Calculated properties

CsB3O5 in P212121 (at 300 K) was studied in r2SCAN meta-GGA, where its 50% thermal conductivity accumulation frequency at 100 nm grain size equals 176 cm⁻¹ and its 90% thermal conductivity accumulation frequency at 100 nm grain size equals 595 cm⁻¹.

Within r2SCAN meta-GGA, Ce4N2Se3 in C2/c (temperature: 600 K) is found to have a 50% thermal conductivity accumulation frequency at 100 nm grain size of 47 cm⁻¹ and a 90% thermal conductivity accumulation frequency at 100 nm grain size of 133 cm⁻¹.

MnTa2S6 in C2/m (at 600 K) was studied in r2SCAN+rVV10, where its 50% thermal conductivity accumulation frequency at 100 nm grain size equals 64 cm⁻¹ and its 90% thermal conductivity accumulation frequency at 100 nm grain size equals 170 cm⁻¹.

SrAlSiN3 in P2_1 (temperature: 300 K) was studied in r2SCAN meta-GGA, where its 50% thermal conductivity accumulation frequency at 100 nm grain size equals 139 cm⁻¹ and its 90% thermal conductivity accumulation frequency at 100 nm grain size equals 444 cm⁻¹.

In2Te2Se in Cc (at 300 K) was studied in r2SCAN+rVV10, where its 50% thermal conductivity accumulation frequency at 100 nm grain size equals 28 cm⁻¹ and its 90% thermal conductivity accumulation frequency at 100 nm grain size equals 55 cm⁻¹.

sulvanite copper niobium sulfide in P-43m (temperature: 600 K) was studied in r2SCAN meta-GGA, where its 50% thermal conductivity accumulation frequency at 100 nm grain size equals 52 cm⁻¹ and its 90% thermal conductivity accumulation frequency at 100 nm grain size equals 94 cm⁻¹.

InSbS4 in P2/m (temperature: 300 K) was studied in r2SCAN+rVV10, where its 50% thermal conductivity accumulation frequency at 100 nm grain size equals 67 cm⁻¹ and its 90% thermal conductivity accumulation frequency at 100 nm grain size equals 147 cm⁻¹.

CaBiSbO6 in P-31c (temperature: 300 K) was studied in r2SCAN meta-GGA, where its 50% thermal conductivity accumulation frequency at 100 nm grain size equals 81 cm⁻¹ and its 90% thermal conductivity accumulation frequency at 100 nm grain size equals 223 cm⁻¹.

Within r2SCAN+rVV10, Ba2ZnSbN in P2_1/m (temperature: 600 K) is found to have a 50% thermal conductivity accumulation frequency at 100 nm grain size of 45 cm⁻¹ and a 90% thermal conductivity accumulation frequency at 100 nm grain size of 100 cm⁻¹.

Within r2SCAN+U, PtCrSbO6 in P4_2nm (temperature: 300 K) is found to have a 50% thermal conductivity accumulation frequency at 100 nm grain size of 114 cm⁻¹ and a 90% thermal conductivity accumulation frequency at 100 nm grain size of 241 cm⁻¹.

Within r2SCAN+U, MnGa2MoO6 in C2/c (temperature: 600 K) is found to have a 50% thermal conductivity accumulation frequency at 100 nm grain size of 76 cm⁻¹ and a 90% thermal conductivity accumulation frequency at 100 nm grain size of 210 cm⁻¹.

Within r2SCAN meta-GGA, Sr3Ga2N4 in Pnna (temperature: 600 K) is found to have a 50% thermal conductivity accumulation frequency at 100 nm grain size of 58 cm⁻¹ and a 90% thermal conductivity accumulation frequency at 100 nm grain size of 273 cm⁻¹.

Within r2SCAN meta-GGA, Al3BC3 in P6_3cm (temperature: 600 K) is found to have a 50% thermal conductivity accumulation frequency at 100 nm grain size of 135 cm⁻¹ and a 90% thermal conductivity accumulation frequency at 100 nm grain size of 341 cm⁻¹.

Within r2SCAN meta-GGA, ScTaO4 (scandium orthotantalate) in Pnc2 (temperature: 300 K) is found to have a 50% thermal conductivity accumulation frequency at 100 nm grain size of 89 cm⁻¹ and a 90% thermal conductivity accumulation frequency at 100 nm grain size of 264 cm⁻¹.

Within r2SCAN meta-GGA, Sr6Fe(CN2)2N3 in P2_12_12 (temperature: 300 K) is found to have a 50% thermal conductivity accumulation frequency at 100 nm grain size of 58 cm⁻¹ and a 90% thermal conductivity accumulation frequency at 100 nm grain size of 186 cm⁻¹.

Ba3CoRu2O9 in P-3m1 (at 300 K) was studied in r2SCAN+U, where its 50% thermal conductivity accumulation frequency at 100 nm grain size equals 84 cm⁻¹ and its 90% thermal conductivity accumulation frequency at 100 nm grain size equals 229 cm⁻¹.

Within r2SCAN meta-GGA, PtGeSe in Pca2_1 (temperature: 300 K) is found to have a 50% thermal conductivity accumulation frequency at 100 nm grain size of 70 cm⁻¹ and a 90% thermal conductivity accumulation frequency at 100 nm grain size of 129 cm⁻¹.

monoclinic potassium tetrafluoroargentate(II) (temperature: 300 K) was studied in r2SCAN meta-GGA, where its 50% thermal conductivity accumulation frequency at 100 nm grain size equals 49 cm⁻¹ and its 90% thermal conductivity accumulation frequency at 100 nm grain size equals 158 cm⁻¹.

Within r2SCAN meta-GGA, BaCa(CO3)2 (barium calcium carbonate) in P2_1/m (temperature: 300 K) is found to have a 50% thermal conductivity accumulation frequency at 100 nm grain size of 52 cm⁻¹ and a 90% thermal conductivity accumulation frequency at 100 nm grain size of 226 cm⁻¹.

Within r2SCAN meta-GGA, CaIn2O4 (calcium indium oxide) in Cmcm (temperature: 300 K) is found to have a 50% thermal conductivity accumulation frequency at 100 nm grain size of 101 cm⁻¹ and a 90% thermal conductivity accumulation frequency at 100 nm grain size of 277 cm⁻¹.

RhSbS in P213 (at 600 K) was studied in r2SCAN meta-GGA, where its 50% thermal conductivity accumulation frequency at 100 nm grain size equals 77 cm⁻¹ and its 90% thermal conductivity accumulation frequency at 100 nm grain size equals 130 cm⁻¹.

Within r2SCAN+U, spinel cadmium dichromium tetraoxide in Fd-3m (temperature: 600 K) is found to have a 50% thermal conductivity accumulation frequency at 100 nm grain size of 138 cm⁻¹ and a 90% thermal conductivity accumulation frequency at 100 nm grain size of 313 cm⁻¹.

Within r2SCAN+rVV10, Pb2PdBr6 in P2_1/c (temperature: 300 K) is found to have a 50% thermal conductivity accumulation frequency at 100 nm grain size of 20 cm⁻¹ and a 90% thermal conductivity accumulation frequency at 100 nm grain size of 65 cm⁻¹.

Within r2SCAN+U, MnSc2SnO6 in R3 (at 300 K) is found to have a 50% thermal conductivity accumulation frequency at 100 nm grain size of 89 cm⁻¹ and a 90% thermal conductivity accumulation frequency at 100 nm grain size of 223 cm⁻¹.

Within r2SCAN+rVV10, In2SbP in I-42d (temperature: 600 K) is found to have a 50% thermal conductivity accumulation frequency at 100 nm grain size of 45 cm⁻¹ and a 90% thermal conductivity accumulation frequency at 100 nm grain size of 115 cm⁻¹.

Ba2Cu2Cd2S5 in C2/m (at 300 K) was studied in r2SCAN meta-GGA, where its 50% thermal conductivity accumulation frequency at 100 nm grain size equals 52 cm⁻¹ and its 90% thermal conductivity accumulation frequency at 100 nm grain size equals 100 cm⁻¹.

Rb2GeSi3O9 in P6_3/m (temperature: 300 K) was studied in r2SCAN meta-GGA, where its 50% thermal conductivity accumulation frequency at 100 nm grain size equals 94 cm⁻¹ and its 90% thermal conductivity accumulation frequency at 100 nm grain size equals 333 cm⁻¹.

Within r2SCAN+rVV10, MnSnTe2 in R-3m (temperature: 300 K) is found to have a 50% thermal conductivity accumulation frequency at 100 nm grain size of 52 cm⁻¹ and a 90% thermal conductivity accumulation frequency at 100 nm grain size of 99 cm⁻¹.

Within r2SCAN+rVV10, Cs2GeS4 in C2/m (temperature: 300 K) is found to have a 50% thermal conductivity accumulation frequency at 100 nm grain size of 29 cm⁻¹ and a 90% thermal conductivity accumulation frequency at 100 nm grain size of 62 cm⁻¹.

YMgScSe4 in Imma (temperature: 600 K) was studied in r2SCAN+rVV10, where its 50% thermal conductivity accumulation frequency at 100 nm grain size equals 46 cm⁻¹ and its 90% thermal conductivity accumulation frequency at 100 nm grain size equals 132 cm⁻¹.

Cu2ZnSiTeSe3 in Cm (at 300 K) was studied in r2SCAN meta-GGA, where its 50% thermal conductivity accumulation frequency at 100 nm grain size equals 45 cm⁻¹ and its 90% thermal conductivity accumulation frequency at 100 nm grain size equals 92 cm⁻¹.

Within r2SCAN meta-GGA, CaHfS3 in Pnma (at 300 K) is found to have a 50% thermal conductivity accumulation frequency at 100 nm grain size of 52 cm⁻¹ and a 90% thermal conductivity accumulation frequency at 100 nm grain size of 153 cm⁻¹.